## rhombohedral HfMoNb4Ti2 (space group R-3m, no. 166), spin-orbit: if heavy
Eliashberg theory (on r2SCAN's linear response, with PBEsol's spin-orbit correction) results
coherence length ξ of the defect-free superconductor: 9 nm
r2SCAN pairing gap variation over the Fermi surface, with spin-orbit correction if any: 22 %
λ⟨ω²⟩ (r2SCAN, with any SOC correction): 384 meV²

## Ta (space group Im-3m)
Eliashberg theory (on r2SCAN's linear response, with PBEsol's spin-orbit correction) results
coherence length ξ of the defect-free superconductor: 46 nm
λ⟨ω²⟩ (r2SCAN, with any SOC correction): 187 meV²
ω_log (r2SCAN, with any SOC correction): 12.1 meV